1. MgCd2SSe2 [P-3m1]: PBE density 5.575 g/cm³, mean distance to the nearest neighbour 2.766 Å, lattice constant a 3.953 Å, lattice constant c 9.667 Å, mean distance from the Cd site to its 6 nearest neighbours 2.810 Å
2. ordered In1.5Ga0.5S3 [R3]: MACE-MPA-0 (machine-learned potential) shear modulus (Hill average) 21.21 GPa, Young's modulus (Hill average) 58.25 GPa, elastic constant C11 118.5 GPa, elastic constant C12 73.96 GPa, elastic constant C13 48.62 GPa, elastic constant C33 114.2 GPa
3. InGa3As4 [P-43m], -1.2% biaxial strain in the (001) plane: PBEsol energy relative to the unstrained cell 2.253 meV/atom, mean in-plane stress, positive in tension -1.273 GPa
4. PtPdTe2S2 [Pm], +0.8% biaxial strain in the (001) plane: r2SCAN+D3(BJ) longest distance from S to its first shell of neighbours 2.571 Å, strain normal to the (001) plane -5.333 %
5. In2BSb3 [Imm2], -2.4% uniaxial strain along [001]: r2SCAN+D4 density of states within about 0.2 eV of the Fermi level 0.050 states/eV per atom
6. Fe2Co2PtNi [Amm2], -1% biaxial strain in the (001) plane: PBE volume 12.1 Å³ per atom
7. Co3NiGeSi3 [Pm], on the lattice of Pt3NiGeSi3: PBEsol mean distance to the nearest neighbour 2.385 Å, mean distance from the Co site to its 10 nearest neighbours 2.637 Å
8. TaNbVSi6 [P2]: PET-OMat-S (machine-learned potential) bulk modulus 176 GPa
9. SnSiGe [Cm]: r²SCAN volume 25.5 Å³ per atom
10. Ba3B2N4 [P212121], +1.6% biaxial strain in the (001) plane: PBEsol longest distance from B to its first shell of neighbours 1.356 Å, strain normal to the (001) plane -1.590 %
11. ordered Zr0.5Ti0.5PBr, sheet: revPBE (remark: doubtful) density of states within about 0.2 eV of the Fermi level 0.358 states/eV per atom
12. ZnSiO3 [R32], +2.4% uniaxial strain along [0001]: HSE06@PBE calculated band gap 4.78 eV
13. PbSn3O4, sheet, -1.2% uniaxial strain along a shortest lattice vector: PBEsol transverse strain in the plane 1.142 %
14. CdI2-type iron(II) bromide [P-3m1], -0.5% uniaxial strain along [11-20]: rev-vdW-DF2 mean transverse strain 0.126 %
15. NbSi2C3 [Imm2]: SevenNet-l3i5 (machine-learned potential) lowest optical phonon at the zone centre (negative if imaginary) 168.4 cm⁻¹
16. AlB7N8 [Cmm2], -0.5% uniaxial strain along [100]: GFN1-xTB (tight binding) energy relative to the unstrained cell 0.460 meV/atom, uniaxial stress, positive in tension -2.888 GPa